Calculated properties

At the r2SCAN+rVV10 level, MoSeS in P-6m2 (at 600 K) shows an a-axis lattice thermal conductivity of a single 100 nm grain of 20 W m⁻¹ K⁻¹, a lattice thermal conductivity along the b axis within a single 100 nm grain of 20 W m⁻¹ K⁻¹ and an intragranular κ_lat along the c axis (grain size 100 nm) of 0.34 W m⁻¹ K⁻¹. According to r²SCAN, Ta2Ir2GaSb in I-42d (T = 600 K) has an a-axis lattice thermal conductivity of a single 100 nm grain of 6.3 W m⁻¹ K⁻¹, a lattice thermal conductivity along the b axis within a single 100 nm grain of 6.3 W m⁻¹ K⁻¹ and an intragranular κ_lat along the c axis (grain size 100 nm) of 5.7 W m⁻¹ K⁻¹.